Computed values

formula	symmetry	functional	average volume per atom [Å³/atom]
rhombohedral V$_{2}$NH	#166	DFT-r2SCAN	8